Simulation summary

At the DFT-r2SCAN level, an O dangling bond (backed by one Si) with added F near the interface of SiO2 on Si0.75Ge0.25(001) strained to Si (within non-crystalline SiO2, 5.4 Å from interface no. 1) (remark: one site in one model; shallow levels aren't counted; a lower structure may be missing; the passivant doesn't stay bonded at the defect; the defect moves or rebonds away from this site) shows a stable charge state across the Si0.75Ge0.25 band gap of -1 e.
At the DFT-r2SCAN level, an ordered alloy with Re on 1 of 16 Mo sites in Mo (space group Im-3m) (Mo15Re cell in Pm-3m, no net charge, uniaxial-stress tension in [100], other stress components zero) shows a min. Mo-Mo distance at max. stress (neighbors defined at zero strain) of 2.78 Å, a length of the longest original Mo–Mo bond at the stress maximum of 3.57 Å, a min. Mo-Re distance at max. stress (neighbors defined at zero strain) of 2.77 Å and a longest Mo-Re distance at maximum stress among pairs that are neighbours in the undeformed lattice of 3.54 Å.
At the r²SCAN+rVV10 level, 6-atom Pd cluster on the Ir(111) surface (minimum-energy configuration found, non-reacted with the surface) (remark: this method missed its lab check; a larger cell may hold a lower, longer shape; this method wrongly makes the bulk metal magnetic) shows a formation energy per atom relative to the bulk metal of 0.12 eV.
According to DFT-r2SCAN, a Zn atom (with a share of the trapped electrons; neighbours O at 1.93, 2.10 and 2.25 Å; nearest metal Ga at 2.35 Å; 5.42 Å from the defect) at interstitial H (charge -1; as a hydroxyl; nearest metals Zn at 2.5 Å, Ga at 2.6 Å, Ga at 2.6 Å, Zn at 2.7 Å and Zn at 2.9 Å) in Ga-Zn-O in the amorphous phase (Ga:Zn at. ratio 1:1) (remark: such values missed their lab check; a learned potential made the glass; metals trap two of the electrons) has a QCC C_Q for Zn-67 of 28.2 MHz and an EFG asymmetry parameter η of 0.75.
According to r²SCAN+rVV10, the etch step CF3I(g) → CF3 (on 1 In) + I (on 1 P) (CF3I breaking its C-I bond) on InP (110) surface, no adsorbates (cell area 1.47 nm²) has a net Bader charge on the reacting C atom at the saddle point of 1.57 e and a net Bader charge on the reacting I atom at the saddle point of -0.03 e.
At the r²SCAN+rVV10 level, antipolar orthorhombic (Pbca) Hf0.5Zr0.5O2 doped with 3.12 cat.% Sr, charge-compensated by oxygen vacancies on 1.56% of the O sites (polar-phase (001) in-plane lattice, ε_∥ = +3%, this phase in its lowest-energy epitaxial orientation, single quasirandom Zr16Hf15SrO63 supercell) shows a volume/cation of 34.55 Å3 and an average in-plane stress (positive = tensile, negative = compressive) of 9.7 GPa.
According to DFT-r2SCAN, a phosphorus–lithium defect pair (P_N–Li_Ga) in wurtzite GaN (space group P6_3mc) (charge -2, C3v symmetry, local vibrational mode: the 7th highest of 7, in a phonon gap) has a kinetic energy distribution (KED) fraction for one phosphorus atom 2.22 Å from the defect's lithium of 0.32, a mode kinetic energy fraction on the larger contributor of 2 nearby Ga atoms of 0.12, a kinetic energy distribution (KED) fraction for the Li atom in the defect of 0.11 and a mode kinetic energy fraction on the smaller contributor of 2 nearby Ga atoms of 0.02.
At the DFT-HSE06 level, a copper–scandium defect pair (Cu_i–Sc_Hf) in monoclinic HfO2 (charge +1, spin 1/2, about C1 symmetry, nucleus: O with 1 Cu at 1.91 Å, 2 Hf at 2.11 to 2.18 Å and 1 Sc at 2.21 Å, 1.91 Å from the atom with the most spin) shows a p contribution to the site's PAW-sphere spin magnetisation of 0.074 electrons.